We ran r²SCAN+rVV10 on the reaction [C2F3O2]* + MoO2Cl2 → Cl* + [C2F3O2]MoO2Cl at a full inhibitor layer of CF3COOH (bound by CF3COOH + OH* → C2O2F3* + H2O; 3.4 per nm²) on amorphous SiO2 with 4.1 OH/nm² (supercell area of 1.45 nm²) (remark: not checked against measurements; one patch of a glass that a learned potential made; the slab has a lower form) and found that its saddle-point energy relative to the isolated reactants is 1.26 eV, its transition-state energy relative to the adsorbed state is 1.79 eV, its ΔEr for forming the adsorbed products from the non-interacting reactants is -0.04 eV and its reaction energy including product desorption, relative to the separated reactants is 0.67 eV.